At the rVV10 level, C$_{14}$H$_{12}$N$_{2}$O$_{4}$ (space group P$\bar{1}$, no. 2) ((001) plane strained biaxially by -0.8%) shows a calculated band gap of 2.80 eV.
According to HSEsol, ordered AgBTe$_{0.25}$S$_{0.25}$Se$_{1.5}$ (space group P1, no. 1) has a calculated band gap of 2.25 eV.